| Crystal | Case | Functional | Remark | Result |
|---|---|---|---|---|
| 4-atom Rh cluster supported on α-cristobalite SiO2(101) with a single-silanol density of 4.9 nm⁻² | lowest-energy structure found, unreacted with the surface | PBEsol | the same calculation in r2SCAN+rVV10 missed its lab check; may include a change of the surface itself; the intact adatom is only metastable; rests on an intact structure that is metastable against reacting with the surface | cluster binding energy per atom vs. separated adatoms on the surface (positive = bound) 1.71 eV; detachment energy of one atom to an isolated adatom 2.94 eV |
| Sb_2 on TiN(111):O, with O in all sites of the next N layer | lowest-energy structure found, unreacted with the surface | RPBE | the same calculation in r2SCAN+rVV10 missed its lab check; an idealized termination | cluster binding energy per atom vs. separated adatoms on the surface (positive = bound) 1.02 eV; detachment energy of one atom to an isolated adatom 2.03 eV; per-atom atomisation energy of the adsorbed cluster into gas-phase atoms, leaving the clean slab 1.25 eV |
| 3-atom Ti cluster on the clean buckled-dimer Ge(100)-p(2×2) surface | lowest-energy configuration found, surface reaction allowed | r2SCAN+rVV10 | this method missed its lab check; an atom lies within the surface; includes the cost of raising sunken adatoms to the surface; it reacts with the surface, and a lower structure may well be missing | cluster binding energy per atom vs. separated adatoms on the surface (positive = bound) -0.14 eV |
| cluster of 4 Rh atoms on Si(111) with each top Si atom bonded to one CH3 | lowest-energy structure found, unreacted with the surface | rev-vdW-DF2 | the same calculation in r2SCAN+rVV10 missed its lab check; may include a change of the surface itself; an atom lies within the surface; the lowest form lies wholly beneath the top layer; a much lower form may have been missed; the flat form isn't level | cluster binding energy per atom vs. separated adatoms on the surface (positive = bound) 0.88 eV; detachment energy of one atom to an isolated adatom 1.53 eV; ΔE per atom relative to bulk metal 0.32 eV; per-atom atomisation energy of the adsorbed cluster into gas-phase atoms, leaving the clean slab 5.79 eV |